Calculated properties

Within DFT-PBEsol, the band of the torsion of OH bonded to Si (one mode per cell) at the reacting site after the step O-HfBr3* + NH3 → O-HfBr2(NH2)* + HBr (earlier: HfBr4 binds at O-H and loses Br as HBr) on (101)-oriented alpha-cristobalite SiO₂ with 4.9 Q3 Si-OH surface sites per nm² (cell area 1.6 nm²) (remark: such values missed their lab check in r2SCAN+rVV10; another conformer than in r2SCAN+rVV10; the product may have lower forms) is found to have a vibrational frequency in the harmonic approximation of 945 cm⁻¹.

Mg on Si's site in 3C-SiC (F-43m) (net spin 2 μB at charge 0 and 1 μB at charge -1) was studied in DFT-r2SCAN (remark: such values missed their lab check), where its ΔE_rel at q = 0, initial geometry q = -1 equals 0.19 eV, its Huang–Rhys factor on the q = 0 potential energy surface, starting from the q = -1 structure equals 2.5, its effective harmonic phonon energy of the q = 0 potential energy curve in the 0/-1 configuration coordinate diagram equals 56 meV, its ΔE_rel at q = -1, initial geometry q = 0 equals 0.22 eV, its Huang–Rhys factor on the q = -1 potential energy surface, starting from the q = 0 structure equals 2.9 and its effective harmonic phonon energy of the q = -1 potential energy curve in the 0/-1 configuration coordinate diagram equals 63 meV.

Within r2SCAN+rVV10, a Pca2_1 Hf₀.₅Zr₀.₅O₂(001) ferroelectric capacitor with Si-terminated CoSi₂(001) electrodes under short-circuit boundary conditions (8 cation planes thick, ordered alloy, fluorite-type CoSi2 strained to fit the film, abrupt single-domain model, polarization counted from cubic fluorite, with 1/2 O removed and 1/2 N added for each outermost cation at its top interface) (remark: not checked against measurements; the electrode is strained by up to 5.1%) is found to have a difference in average electron barrier height of the two interfaces (polarization up minus down) of 0.28 eV, a [E(P↑) − E(P↓)]/A of 0.14 J/m² and a top-contact voltage for zero energy difference between opposite polarizations, to linear order of -0.12 V.

Within PBEsol ΔSCF on r2SCAN+rVV10 geometries, a Hf atom (bonded to 4 Br, and to 3 N of the surface) of intact adsorbed HfBr4 on (111) surface of TiN with a full NH overlayer where the next nitrogen layer would lie (surface coverage 1.08 nm⁻²) (remark: its lab check passed, but had no case like this; an idealized termination; its calibration, in a metal, may not carry over; less sure for a transition metal in a compound) is found to have a Hf 4f7/2 binding energy (referenced to the Fermi level, calibrated to one measured line) of 16.27 eV.

bond cleavage in CH₃CH(CH₃)OH* yielding CH₃CH(CH₃)O* and H* on the (111) facet of Rh after preadsorption of 1.9 C5H4Et per nm² (surface cell area 1.57 nm²) was studied in harmonic transition-state theory on RPBE//rev-vdW-DF2 (remark: any barrier to entering the layer is left out; may be too fast, as any rise to the separated fragments isn't counted), where its log10 of the reactive uptake coefficient at 300 °C, excluding site blocking by the layer equals -10.5.

Within harmonic transition-state theory on r2SCAN+rVV10//rev-vdW-DF2, the reaction Ru(EtCp)2* → Ru(EtCp)* + (EtCp)* on Ru(10-15) precovered with 11.8 H per nm² (surface cell area 1.69 nm²) (remark: the same calculation in rev-vdW-DF2 missed its lab check on clean surfaces' barriers; may be too fast, as any rise to the separated fragments isn't counted) is found to have a log10 of the reactive uptake coefficient at 300 °C, excluding site blocking by the layer of 0.0.

CH3C(CH2)(CH3)N adsorbed on Si-terminated TaSi2(10-12) precovered with 15.7 Si per nm² (1.53 nm² cell) was studied in RPBE//rev-vdW-DF2 (remark: the same calculation in rev-vdW-DF2 missed its lab check on clean surfaces; the layer rearranges into a lower form than its reference; the layer has a lower arrangement that the search missed; the layer is metastable), where its E_f [CH₄(g)/NH₃(g)/H₂(g) reference] equals 3.18 eV.

Within DD-PBE0 on r2SCAN geometries, an extra Ni atom in amorphous fluorosilicate glass (SiOF) with 7% F (E_F = E_CBM − E_g/2) (remark: not checked against measurements; the glass is a bond-switching model) is found to have a most stable charge state of 1 e.

A Zn atom (with a share of the trapped electrons; neighbours O at 1.94, 1.95 and 2.07 Å; nearest metal Zn at 2.42 Å; 4.34 Å from the defect) at interstitial H (charge -1; as a hydroxyl; nearest metals Zn at 2.4 Å, Zn at 2.4 Å, In at 2.6 Å, Zn at 2.7 Å and In at 2.9 Å) in amorphous indium zinc oxide with an atomic In:Zn ratio of 1:5 was studied in HSE06 ΔSCF on r2SCAN geometries (remark: not checked against measurements; a learned potential made the glass; it may ionize in a larger cell; metals trap two of the electrons, and in HSE06 such forms are almost never as stable as charge +1; without the cell's charged background, about 0.2 eV higher per unit of positive charge), where its Zn 2p core-level shift (CLS) from the mean Zn binding energy in the pristine film equals -0.01 eV.

Within DD-r2SCAN, the Zr_Y defect in cubic Y₂O₃ (6-fold O-coordinated Y site, mean distance 2.28 Å, total magnetic moment 0 μB for q = +1 and 1 μB for q = 0, metastable configuration for q = +1) is found to have a generalised configuration coordinate offset ΔQ between the +1 and 0 charge states of 2.28 amu^½ Å and a largest atom displacement on changing charge state, +1/0 of 0.15 Å.

the reaction Sc(MeCp)3* → Sc(cyclo[C(CH2)CHCHCHCH])(MeCp)2* + H* on Sc/Si-terminated ScSi(010) (axes c < a < b) was studied in r2SCAN+rVV10//rev-vdW-DF2 (remark: the same calculation in rev-vdW-DF2 missed its lab check; an adsorbed state has a lower form, perhaps behind a barrier), where its transition-state energy relative to the adsorbed reactant equals 0.96 eV.

the reaction of H₃PO₄ in water that breaks the Si-O bond of Si(OH)₃-OSi(CH₃)₃ (cluster model of a silylated oxide or low-k film) (plus 3 explicit H2O, etchant conc. 1 M, proceeding associatively) was studied in ωB97M-V/C-PCM//B3LYP-D4 (remark: this method missed its lab check; in ωB97M-V/SMD it lies below a neighboring minimum, so is no barrier from that side), where its G_rel of the 1st TS (forming Si–O bond, 25 °C, zero at separated reactants) equals 58.4 kJ/mol and its free energy of TS5 (Si-O bond breaking) at 25 °C with respect to the separated reactants equals 67.6 kJ/mol.

Within DFT-HSE06, N replacing O near the interface of an amorphous Al₂O₃ layer on amorphous InGa₃Zn₂O₈ (z = 1.2 Å into a-Al₂O₃ (z = 0 at interface 1), bonding neighbors: 2 Al, 1 Ga) (remark: one site in one model; this method missed its lab check) is found to have an isotropic part of the 14N hyperfine tensor at the atom with the largest spin, charge state +2 of 31.8 MHz.

a 4-atom Pd cluster on monolayer MoTe2 was studied in r2SCAN+rVV10 (remark: this method missed its lab check; reactions weren't searched for, so a lower one may exist), where its relative energy of the surface-bond-cleaving geometry versus the lowest-lying intact geometry equals -0.86 eV.

a short-circuited TiN(111)/Hf₀.₅Zr₀.₅O₂(001)/TiN(111) capacitor with a polar Pca2_1 film and Ti-terminated electrodes (8 cation planes thick, ordered alloy, rock-salt TiN strained to fit the film, abrupt single-domain model, polarization counted from cubic fluorite, polarized from bottom to top, with one added H atom between cation planes 7 and 8 from the bottom, one per 79 Å², neutral cell) was studied in r2SCAN+rVV10 (remark: not checked against measurements; the film became distorted at an interface), where its hydrogen insertion energy referenced to H₂ at 0 K, uncorrected equals 0.02 eV, its electrons transferred from defect to bottom-electrode atoms (Bader) equals -0.03, its number of electrons donated by the defect to the top electrode's own atoms (Bader analysis) equals -0.13 and its Bader charge of the added H equals -0.52 e.

Within DFT-HSE06, Sr on La's site next to Y on La's site in hexagonal La2O3 (P-3m1) (charge 0, spin 1/2, about C1 symmetry, nucleus: O with 1 Y at 2.42 Å, 1 O at 2.49 Å, 3 La at 2.66 to 2.93 Å and 1 Sr at 2.72 Å, with the most spin) (remark: a lower, rearranged state exists) is found to have an isotropic hyperfine parameter a for ¹⁷O of -48.2 MHz, an axial component of the ¹⁷O hyperfine tensor, (A∥ − A_iso)/2 of -89.7 MHz, a ¹⁷O quadrupole coupling constant of -10.8 MHz, a η_Q of 0.09, an atomic spin population (Voronoi partitioning) of 0.602 electrons and a net s-electron spin within the atom's projector augmented-wave sphere of 0.010 electrons.

Within rev-vdW-DF2, the reaction CH3OH* → CH3O* + H* on Ir(111) precovered with 3.1 acac per nm² (1.61 nm² cell, acac: acetylacetonate) (remark: this method missed its lab check on clean surfaces' barriers; the layer has a lower arrangement that the search missed; the layer rearranges into a higher form than its reference, and a lower one may exist; the search may have missed a lower arrangement of the layer) is found to have a transition-state energy relative to the adsorbed reactant of 0.90 eV and a transition-state energy referenced to the vapour-phase reactant of 0.47 eV.

the metathesis reaction SiHCl₃ + BBr₃ → SiHBrCl₂ + BBr₂Cl in the gas phase was studied in transition-state theory with Eckart tunneling on PW6B95-D3(BJ)//ωB97X-D3(BJ) (remark: not checked against measurements), where its decadic logarithm of the reaction rate constant in cm³ per molecule per second at 100 °C in the high-pressure limit equals -31.5, its decadic logarithm of the reaction rate constant in cm³ per molecule per second at 200 °C in the high-pressure limit equals -28.0, its decadic logarithm of the reaction rate constant in cm³ per molecule per second at 300 °C in the high-pressure limit equals -25.7 and its decadic logarithm of the reaction rate constant in cm³ per molecule per second at 400 °C in the high-pressure limit equals -24.1.

The recoil ejection of O from the surface of rearranged form of bare monoclinic ZrO2(001) (kick along the outward normal to the O atom, which has 3 O-Zr bonds to the surface and lies 1.62 Å below the highest atom, 1.07 nm² cell at 0 K) was studied in PBEsol on r2SCAN geometries (remark: not checked against measurements), where its single-point removal energy of neutral O with no geometry optimization equals 9.87 eV.

Within RPBE//rev-vdW-DF2, the reaction Ni(tmeda)Cl* + Al(C2H5)3Cl* → Ni(tmeda)(C2H5)Cl* + Al(C2H5)2Cl* on Al-terminated NiAl(100) (tmeda: tetramethylethylenediamine) (remark: close to its periodic image, so may depend on the cell's size; a much lower path may exist; only an estimate, as no saddle converged; further bonds break past the saddle) is found to have a ΔE‡ from the separately adsorbed reactants of 3.24 eV.

(In + P)-doped rutile TiO₂ (16-f.u. cell, Ti sites substituted with 1 In and 1 P) (lowest-energy configuration found, relaxed to zero stress, space group Cm, parent rutile axes with a ≤ b) was studied in r2SCAN+rVV10 (remark: this method missed its lab check; the cell is polar, so this may be a frozen ferroelectric's response; undoped rutile TiO2 comes out much too soft), where its frequency of the a-polarised soft phonon equals 46 cm⁻¹, its soft-mode frequency along the b axis equals 46 cm⁻¹, its soft-mode frequency along the c axis equals 108 cm⁻¹, its soft-mode share of the a-axis lattice permittivity equals 0.58, its Δε_soft/ε_ion along b equals 0.58 and its relative weight of the soft mode in the phonon part of the permittivity (E ∥ c) equals 0.12.

Within ωB97X-D3(BJ), the gas-phase oxidative addition NbHCp2 + HCl → NbH2Cp2Cl (remark: the path may end in a higher isomer of the product) is found to have a r(Cl···H) in the product (cleaved bond) of 3.77 Å, a Mayer bond order of the broken Cl-H bond in the product of 0.00, a Nb-Cl distance in the product (new bond) of 2.50 Å, a Nb-Cl Mayer BO (bond formed, product) of 0.84, a Nb-H distance in the product (new bond) of 1.69 Å and a Nb-H Mayer BO (bond formed, product) of 0.81.

P_Si + H near the 4H-SiC/SiO₂ interface (polar faces) (3.2 Å from the SiO₂/4H-SiC(0001) Si-face interface (interface 1), on the 4H-SiC side) was studied in DFT-HSE06 (remark: one site in one model; the passivant doesn't stay bonded at the defect; this method missed its lab check), where its Fermi level above the 4H-SiC VBM at which charge states +2 and 0 have equal formation energy equals 1.33 eV.

Within DFT-r2SCAN, an In atom (with a share of the trapped electrons; neighbours O at 2.06, 2.14 and 2.16 Å; nearest metal Ga at 2.66 Å; 1.77 Å from the defect) at an O vacancy with one H 2.3 Å away (charge -1; as H on metal; the missing O was bonded to 1 In, 1 Ga and 1 Zn; the metals nearest to the vacant site are Ga at 1.6 Å, In at 1.8 Å, Zn at 2.6 Å, Zn at 2.9 Å and Ga at 3.4 Å) in amorphous InGaZnO_x (In/Ga/Zn molar ratio 2/1/1) (remark: such values missed their lab check, which had only other elements; a learned potential made the glass; metals trap two of the electrons, and in HSE06 such forms are almost never as stable as charge +1) is found to have a C_Q(¹¹⁵In) of -188 MHz and an asymmetry parameter η of the electric field gradient tensor of 0.65.